* PtAl2 (space group Fm-3m), Cl trapped at a vacancy of Pt: RPBE on rescaled r2SCAN geometries (remark: not checked against measurements; a lower, broken-up form of the interstitial isn't counted) log10 of the vacancies per host atom needed to trap half of the Cl (100 °C) -50.3, log10 of the vacancies per host atom needed to trap half of the Cl (400 °C) -27.6, log10 of the vacancies per host atom needed to trap half of the Cl (800 °C) -17.1
* cubic RuAl (space group Pm$\bar{3}$m), chlorine trapped by the aluminum vacancy: r²SCAN (remark: not checked against measurements; the lone vacancy reconstructs, with one Ru atom moved from its own site to a site of Al) log10 of the vacancies per host atom needed to trap half of the Cl (100 °C) -56.5, log10 of the vacancies per host atom needed to trap half of the Cl (400 °C) -31.3, log10 of the vacancies per host atom needed to trap half of the Cl (800 °C) -19.7
* cubic AuAl$_{2}$ (space group Fm$\bar{3}$m), chlorine trapped by the gold vacancy: r²SCAN (remark: not checked against measurements; it has a very soft mode at the vacancy, so its vibrations are rough) log10 of the vacancies per host atom needed to trap half of the Cl (100 °C) -40.1, log10 of the vacancies per host atom needed to trap half of the Cl (400 °C) -22.6, log10 of the vacancies per host atom needed to trap half of the Cl (800 °C) -14.5
* cubic Ni (space group Fm$\bar{3}$m), Cl–vacancy complex, spin-polarized, FM order: r2SCAN on rescaled RPBE geometries (remark: not checked against measurements; this functional tends to overestimate metals' moments) log10 of the vacancies per host atom needed to trap half of the Cl (100 °C) -58.9, log10 of the vacancies per host atom needed to trap half of the Cl (400 °C) -33.6, log10 of the vacancies per host atom needed to trap half of the Cl (800 °C) -21.9
* cubic Cu (space group Fm$\bar{3}$m), Cl–vacancy complex: r2SCAN+rVV10 on rescaled r2SCAN geometries (remark: not checked against measurements; the small cell strains the interstitial, raising its energy) log10 of the vacancies per host atom needed to trap half of the Cl (100 °C) -52.6, log10 of the vacancies per host atom needed to trap half of the Cl (400 °C) -29.8, log10 of the vacancies per host atom needed to trap half of the Cl (800 °C) -19.2
* cubic CoAl (space group Pm$\bar{3}$m), chlorine trapped by the aluminum vacancy: r²SCAN (remark: not checked against measurements; run without spin, though r2SCAN would give the crystal moments; the small cell strains the interstitial, raising its energy) log10 of the vacancies per host atom needed to trap half of the Cl (100 °C) -74.9, log10 of the vacancies per host atom needed to trap half of the Cl (400 °C) -41.8, log10 of the vacancies per host atom needed to trap half of the Cl (800 °C) -26.5
* cubic OsAl (space group Pm$\bar{3}$m), chlorine trapped by the osmium vacancy: r²SCAN (remark: not checked against measurements) log10 of the vacancies per host atom needed to trap half of the Cl (100 °C) -62.3, log10 of the vacancies per host atom needed to trap half of the Cl (400 °C) -35.3, log10 of the vacancies per host atom needed to trap half of the Cl (800 °C) -22.8
* cubic IrAl (space group Pm$\bar{3}$m), chlorine trapped by the aluminum vacancy: RPBE on rescaled r2SCAN geometries (remark: not checked against measurements; the real crystal is probably full of vacancies, unlike this ideal one; the small cell strains the interstitial, raising its energy) log10 of the vacancies per host atom needed to trap half of the Cl (100 °C) -52.1, log10 of the vacancies per host atom needed to trap half of the Cl (400 °C) -28.9, log10 of the vacancies per host atom needed to trap half of the Cl (800 °C) -18.2
* Mo3Al (space group Pm-3n), Cl trapped at a vacancy of Al: r2SCAN+rVV10 on rescaled r2SCAN geometries (remark: not checked against measurements) log10 of the vacancies per host atom needed to trap half of the Cl (100 °C) -80.3, log10 of the vacancies per host atom needed to trap half of the Cl (400 °C) -45.5, log10 of the vacancies per host atom needed to trap half of the Cl (800 °C) -29.3
* ScAl (space group Pm-3m), Cl trapped at a vacancy of Al: RPBE on rescaled r2SCAN geometries (remark: not checked against measurements) log10 of the vacancies per host atom needed to trap half of the Cl (100 °C) -28.0, log10 of the vacancies per host atom needed to trap half of the Cl (400 °C) -15.9, log10 of the vacancies per host atom needed to trap half of the Cl (800 °C) -10.3